Relaxed structures from a DFT study of F on O's site next to La on Hf's site in HfO2 (P21/c); on the O site with 3 Hf at a mean 2.08 Å

They can include metastable forms, forms that only their symmetry keeps from distorting, and reference structures, such as a clean host or a free molecule. Many lattices were held, and may come from another functional. Learned potentials proposed many of the starting structures, and made any amorphous part.

A supercell with the defect (1 F, 47 Hf, 1 La and 95 O atoms, charge +1, net moment 1 μB), relaxed in HSE06:
144
Lattice="-4.2489 10.3633 -5.2169 4.2489 10.3633 5.2169 11.0918 -5.1816 -5.2374" pbc="T T T"
La 7.81 5.219 -8.949
O 6.121 6.552 -7.881
O 6.536 3.716 -7.679
O 6.679 9.035 -7.737
O 8.482 11.24 -7.056
O 8.47 0.866 -7.04
O 3.347 6.026 -7.032
O 8.569 6.087 -6.9
Hf 5.094 10.134 -6.765
Hf 5.068 4.957 -6.743
Hf 7.287 2.346 -6.288
Hf 7.291 7.547 -6.288
Hf 2.223 7.563 -6.339
O 9.018 3.467 -6.051
O 9.026 -1.71 -6.037
O 3.897 3.456 -6.009
O 3.926 8.624 -6.045
O -1.266 8.682 -5.989
O 9.012 8.662 -6.007
O 10.891 -3.867 -5.437
O 10.849 1.247 -5.351
O 0.646 6.42 -5.369
O 10.843 11.567 -5.351
O 5.732 1.247 -5.33
O 5.728 6.423 -5.309
O 10.888 6.463 -5.283
O 0.607 11.64 -5.32
O 5.71 11.607 -5.348
O 6.215 3.919 -5.096
O 1.11 9.096 -5.135
O 6.209 9.099 -5.119
O 8.043 1.717 -4.409
O 2.922 6.911 -4.428
O 8.023 6.928 -4.38
O 2.912 12.105 -4.422
O 8.005 12.053 -4.448
F -2.099 12.27 -4.412
Hf -0.407 7.845 -4.252
Hf 9.687 13.115 -4.163
Hf 4.655 13.162 -4.156
Hf 9.782 -2.395 -4.149
Hf 4.655 2.798 -4.139
Hf 9.751 2.806 -4.14
Hf 4.645 7.985 -4.142
Hf 9.748 8 -4.128
Hf -0.305 13.277 -4.119
Hf 6.878 0.198 -3.697
Hf 11.99 0.199 -3.704
Hf 1.794 5.387 -3.708
Hf 6.864 5.397 -3.695
Hf 11.993 5.413 -3.678
Hf 1.747 10.605 -3.709
Hf 6.846 10.56 -3.698
Hf 11.965 10.566 -3.713
Hf 6.876 15.754 -3.718
O 8.602 -0.884 -3.43
O 3.486 4.311 -3.412
O 8.593 4.327 -3.438
O 3.453 9.498 -3.433
O 8.574 9.493 -3.408
O 3.496 14.694 -3.441
O 8.585 14.671 -3.433
O -1.143 9.516 -3.331
O 5.306 1.324 -2.72
O 10.417 1.328 -2.748
O 0.217 6.527 -2.735
O 5.297 6.521 -2.72
O 10.413 6.519 -2.716
O 10.399 11.64 -2.749
O 5.292 11.69 -2.739
O 0.207 11.778 -2.693
O 5.314 16.883 -2.743
O 5.786 -1.336 -2.514
O 5.784 3.839 -2.497
O 10.878 3.846 -2.515
O 0.672 3.866 -2.525
O 5.764 9.026 -2.511
O 10.901 9.023 -2.515
O 0.711 9.093 -2.453
O 5.793 14.194 -2.519
O 0.715 14.263 -2.497
O 7.612 0.844 -1.811
O 2.506 6.043 -1.815
O 7.595 6.035 -1.791
O 12.734 6.07 -1.83
O 2.489 11.233 -1.816
O 7.606 11.233 -1.818
O 2.527 16.428 -1.801
O 2.479 0.877 -1.748
Hf 4.243 15.315 -1.568
Hf 4.214 -0.208 -1.529
Hf -0.921 4.971 -1.529
Hf 4.237 4.976 -1.534
Hf 9.326 4.973 -1.537
Hf 9.325 10.149 -1.543
Hf 4.204 10.156 -1.543
Hf -0.912 15.319 -1.516
Hf -0.854 10.199 -1.36
Hf 1.304 2.448 -1.182
Hf 6.461 2.364 -1.112
Hf 11.519 2.37 -1.117
Hf 1.341 7.51 -1.052
Hf 6.44 7.565 -1.095
Hf 11.551 7.563 -1.09
Hf 6.442 12.732 -1.09
Hf 1.345 12.761 -1.071
Hf 1.281 17.91 -1.115
O 8.169 3.436 -0.838
O 3.075 3.474 -0.797
O 13.171 3.488 -0.825
O 3.02 8.649 -0.81
O 8.156 8.645 -0.81
O 3.063 13.824 -0.831
O 9.99 6.442 -0.122
O 4.878 6.451 -0.113
O 4.875 11.621 -0.136
O 0.097 19.315 -0.028
O 0.27 3.917 0.098
O 10.448 3.925 0.096
O 5.407 3.964 0.108
O 0.243 9.106 0.148
O 5.343 9.119 0.094
O 10.472 9.106 0.096
O 0.248 14.271 0.116
O 5.363 14.295 0.095
O 2.081 6.881 0.788
O 7.182 6.942 0.803
O 12.312 6.892 0.781
O 2.095 12.082 0.796
O 7.175 12.086 0.814
O 2.026 17.33 0.827
Hf 3.796 7.995 1.067
Hf 8.909 7.998 1.071
Hf 3.791 13.177 1.052
Hf 6.045 5.445 1.531
Hf 6.004 10.576 1.517
O 2.637 4.301 1.808
O 2.606 9.485 1.81
O 7.725 9.502 1.82
O 2.625 14.701 1.785
O 4.446 6.535 2.492
O 4.461 11.721 2.454
O 4.927 9.042 2.686
Hf 3.332 10.131 3.675
